DFT results

intermetallic Sr2PdAuZn2 (Pmc21) by LDA (remark: doubtful: it includes the strain energy of another functional's geometry) -> energy of mixing from SrPdZn and SrAuZn in the Pnma structure -0.473 meV/atom